Calculated properties

| Compound | Space group | Theory | Result |
|---|---|---|---|
| wolframite-type nickel molybdate | - | r2SCAN+U | energy gain of the lowest magnetic state found (collinear or noncollinear) over the trial's own order 0.0 meV per magnetic atom; energy gain of noncollinear order at fixed geometry 0.0 meV per magnetic atom; energy gain of noncollinear order over the lowest collinear state 0.0 meV per magnetic atom; energy gain of noncoplanar order over the lowest coplanar or collinear state 0.0 meV per magnetic atom; stabilisation of the most favourable collinear or non-collinear magnetic structure with respect to FM 10 meV per magnetic atom; magnetisation μ₀M with spins free to rotate 0.00 T |
| FeInO6Zn3 | R3m | r2SCAN+U | energy gain of the lowest magnetic state found (collinear or noncollinear) over the trial's own order 17.7 meV per magnetic atom; energy gain of noncollinear order at fixed geometry 20.1 meV per magnetic atom; spin-spin angle θij of the nearest noncollinear pair 120 deg; energy gain of noncollinear order over the lowest collinear state 17.7 meV per magnetic atom; energy gain of noncoplanar order over the lowest coplanar or collinear state 0.0 meV per magnetic atom; stabilisation of the most favourable collinear or non-collinear magnetic structure with respect to FM 241 meV per magnetic atom |